DFT results

| crystal | symmetry | case | method | density of states within about 0.4 eV of the Fermi level [states/eV per atom] |
|---|---|---|---|---|
| orthorhombic ordered Ta₀.₅Nb₀.₅Ru₂Co | Pmm2 | lead atom occupying a tantalum lattice site, on 1 of 4 sublattice sites | PBEsol | 1.157 |